Formula; Symmetry; Functional; Remark; Total magnetic moment per atom [μB per atom]
B2TeO6; R-3; r²SCAN; -; 0.00
K3Mn2Si2O8; P-4; r2SCAN+U; -; 0.00
orthorhombic ScHfW3C5; Pmm2; r²SCAN; -; 0.00
RbSmS2; R-3m; r²SCAN; 4f moments left out; 0.00
orthorhombic mercury telluride; Pmmn; r2SCAN+rVV10; -; 0.00
Ba2Cd(PO4)2; R-3m; r²SCAN; -; 0.00
orthorhombic Cd2TeSe; Cmmm; HSE06; -; 0.00
orthorhombic BaSrSiO4; Pnma; r²SCAN; -; 0.00
tetragonal Li2PtAl2; I4/mmm; r²SCAN; -; 0.00
rhombohedral Zr5C3N2; R-3m; r²SCAN; -; 0.00
monoclinic Mn11AuSe12; C2/m; r2SCANh; -; 0.17
ErRh3Si2; C2/m; r²SCAN; 4f moments left out; 0.00
GeSi64; P-43m; r²SCAN; -; 0.00
HfNbO4; P21; SCAN; the magnetic order is undecided; 0.17
Ni12Zn9Sn2Ge; Pmmm; r²SCAN; -; 0.00
rhombohedral BaSrO2; R-3m; r²SCAN; -; 0.00
rhombohedral Na6BaTi8O20; R-3; r2SCAN+U; -; 0.00
orthorhombic Ta3VAsP3; Pmm2; PBEsol; -; 0.00
CsTbTeI2; Pnma; r2SCAN+rVV10; 4f moments left out; 0.00
tetragonal NiAu8; I4/mmm; revTPSS; -; 0.00
LaSc3HfGeN3; Cmcm; r²SCAN; the magnetic order is undecided; 0.04
orthorhombic cesium metavanadate; Pbcm; r²SCAN; -; 0.00
monoclinic Li17EuTa18O35N; Cm; r²SCAN; the magnetic order is undecided; 0.10
trigonal K3Na(TeO3)2; P-3; r2SCAN+rVV10; -; 0.00